Calculations on GaSb (space group F-43m) doped with 5.5×10²⁰ cm⁻³ Sc occupying 3.12% of the Ga sublattice (periodic impurity array (q = 0), undoped r2SCAN+rVV10 latt. params., w/o SOC) with r²SCAN (remark: not checked against measurements) yield a number of free carriers per dopant in the host's bands of 0.00.
Calculations on GaSb (space group F-43m) doped with 5.5×10²⁰ cm⁻³ Bi occupying 3.12% of the Sb sublattice (periodic impurity array (q = 0), undoped r2SCAN+rVV10 latt. params., w/o SOC) with r²SCAN (remark: not checked against measurements) yield a number of free carriers per dopant in the host's bands of 0.00.
With LAK on r2SCAN+rVV10 geometries, we obtain for 2H-WS2 (P63/mmc) with Cl on 1% of the S sites (3.7×10²⁰ cm⁻³) (bulk layered crystal, periodic array of neutral dopants, at the undoped r2SCAN+rVV10 lattice, site symmetry m, no spin-orbit coupling) (remark: not checked against measurements; another form is close in energy, and other methods may prefer it; one dopant per cell can't show mixed charge states) a number of free carriers per dopant in the host's bands of 0.00.
Calculations on MgZnO2 (Pmc21) with Sn on 3.12% of the Mg sites (6.6×10²⁰ cm⁻³) (ordered alloy, periodic array of neutral dopants, at the undoped r2SCAN lattice, no spin-orbit coupling) with TASK on r2SCAN geometries (remark: not checked against measurements; one dopant per cell can't show mixed charge states) yield a number of free carriers per dopant in the host's bands of 0.00.
Calculations on SiGe (space group F-43m) doped with 7.3×10²⁰ cm⁻³ O occupying 3.12% of the Ge sublattice (ordered alloy, periodic array of neutral dopants, at the undoped r2SCAN lattice, site symmetry mm2, no spin-orbit coupling) with TASK on r2SCAN geometries (remark: not checked against measurements; one dopant per cell can't show mixed charge states) yield a number of free carriers per dopant in the host's bands of 0.00.
Calculations on C-doped cubic BN (F-43m) with 1.56% of the N sites substituted (1.3×10²¹ cm⁻³) (periodic impurity array (q = 0), undoped r2SCAN latt. params., site sym. 3m, w/o SOC) with TASK on r2SCAN geometries (remark: not checked against measurements; another form is close in energy, and other methods may prefer it; one dopant per cell can't show mixed charge states) yield a number of free carriers per dopant in the host's bands of 0.00.